1. SiH2Cl2 adsorbed on bare rutile GeO2(110), coverage 0.93 per nm², intact: r2SCAN+rVV10 (remark: at best metastable, as a reacted form is lower in r2SCAN+rVV10) E$_{def}$,surf 0.07 eV, molecular deformation energy on adsorption 0.03 eV, adsorbate-surface interaction energy E$_{int}$ at the adsorbed geometry -0.95 eV, nonlocal dispersion contribution to the adsorption energy -0.40 eV, zero-point energy change upon adsorption (ΔZPE) 0.03 eV, maximum harmonic frequency of the adsorbate 2344 cm-1